Within r2SCAN on HSE06 geometries, the point defect W_Hf in HfO2 (hafnium oxide) [Pca2_1] (charge -3, spin 1/2, about C1 symmetry, nucleus: Hf with 8 O at 2.03 to 2.86 Å, 3.7 Å from the atom with the most spin) (remark: hardly checked against measurements for such a metal; the electron may be partly the host's own; the isotropic part lacks core polarization) is found to have a Hf-177 isotropic HFCC of 16.8 MHz and a dipolar ¹⁷⁷Hf hyperfine coupling constant T (A∥ = a_iso + 2T) of 0.65 MHz.